First-principles data

monoclinic Cd3SbCl3 [Pm]; r2SCAN; v_t (polycrystal) 1.258 km s⁻¹; Debye temperature derived from elastic moduli 129.5 K
LuTaN2 [P63/mmc]; SCAN+rVV10; V/N 11.4 Å³ per atom
cubic CrPd12 [Im-3]; r²SCAN-L (remark: not the ground state); V/N 15.6 Å³ per atom
rhombohedral Y3AlTe6 [R-3]; PBEsol (remark: doubtful: the gap is so narrow that the bands may be inverted); directional harmonic mean hole mass ⟨1/m_h*⟩⁻¹ 0.215 mₑ
hexagonal SrAgAs [P-6m2]; PBEsol; near-Fermi-level density of states (DOS, window half-width ≈ 0.2 eV) 0.193 states/eV per atom; ⟨v_F⟩ 3.725 10⁵ m/s; VRH shear modulus G 30.79 GPa; Hill Young's modulus E_H 78.17 GPa; second-order elastic constant C11 128.5 GPa; second-order elastic constant C12 57.34 GPa
rhombohedral PuPt [R-3m]; LDA (remark: not the ground state; doubtful: it includes the strain energy of another functional's geometry); relative energy vs. the Cmcm polymorph 233.0 meV atom⁻¹
rhombohedral Mo2CoPtAl8 [R3], (10-10)-plane biaxial strain: -3%; MVS; near-Fermi-level density of states (DOS, window half-width ≈ 0.4 eV) 0.337 states/eV per atom
cubic PtSTe [F-43m]; vdW-DF3-opt2; calculated E_g^dir 0.757 eV
Cu3VSe2Te2 [R3m]; HSE06; calculated density 5.525 g/cm³; average nearest-neighbor distance ⟨d_NN⟩ 2.411 Å; a-axis length 8.235 Å; lattice constant c 20.10 Å
tetragonal BaSnO2Br2 [P4mm]; r²SCAN+rVV10; ΔE_f -1.84 eV atom⁻¹
trigonal SnF2O3S2 [P3121]; HSE06+D3(BJ); calculated E_g^dir 1.322 eV
trigonal H8TiN2F6 [P-3m1], at 3 GPa; r²SCAN+D3(BJ); strong-absorption edge at α = 10 × 10⁴ cm⁻¹ 5.613 eV; R(589 nm) 5.724 %; real part of the complex refractive index at 589 nm 1.629; Im(ñ) at 589 nm 0.000; real part of the complex refractive index at 193 nm 1.594; Im(ñ) at 193 nm 1.120